Computed values

mBEEF predicts that a Cl atom occupying a Te lattice site (next to 3 Sn) in trigonal HfSnSe2Te2 (P3m1) (1 in 8) (remark: doubtful: it includes the strain energy of another functional's geometry) has a substitution energy E_sub of -1.50 eV.

PBEsol gives a Cr atom occupying a Bi lattice site (site 1 of 2) in triclinic BiTaO4 (P-1) (1 in 4) a substitution energy E_sub of -0.29 eV.

PET-OMat-S (machine-learned potential) gives a Zr atom occupying a Mo lattice site (12-fold site) in tetragonal Mo3B2 (P4/mbm) (1 in 18) a substitution energy E_sub of 0.13 eV.

r2SCAN+D3(BJ) predicts that a Ca atom occupying a Rb lattice site in monoclinic RbKAuSb (P21/m) (1 in 8) (remark: doubtful) has a substitution energy E_sub of 0.56 eV.

HSE06 predicts that a Cd atom occupying a Mg lattice site in monoclinic Mg2C3 (C2/m) (1 in 24) has a substitution energy E_sub of 2.18 eV.

HSE06 gives a Ge atom occupying an In lattice site (next to 2 As, 1 P and 1 Sb) in orthorhombic In8PAs6Sb (Fmm2) (1 in 16) (remark: doubtful: it includes the strain energy of another functional's geometry) a substitution energy E_sub of 1.48 eV.

PBEsol predicts that V substituting for Ru in B2 RuAl (Pm-3m) (1 in 16) has a substitution energy E_sub of 0.63 eV.

r2SCAN+SOC gives a Mg atom occupying a Mo lattice site (10-fold site) in monoclinic MoAl4 (Cm) (1 in 6) (remark: doubtful: it includes the strain energy of another functional's geometry) a substitution energy E_sub of 2.15 eV.

LDA gives a Hf atom occupying an Y lattice site in orthorhombic Y2AgNi3Ge4 (C222) (1 in 6) (remark: doubtful: it includes the strain energy of another functional's geometry) a substitution energy E_sub of 1.56 eV.

MACE-MPA-0 (machine-learned potential) gives Re substituting for Ti in B11 TiAu (P4/nmm) (1 in 16) a substitution energy E_sub of 1.44 eV.

PET-OMAD-S (machine-learned potential) predicts that a Pt atom occupying a Ge lattice site in hexagonal Ti5Ge3 (P63/mcm) (1 in 12) has a substitution energy E_sub of 0.44 eV.

PET-MAD-S 1.6 (machine-learned potential) gives Sn substituting for Nb (6-fold site) in Nb3B2 (P4/mbm) (1 in 18) a substitution energy E_sub of 3.47 eV.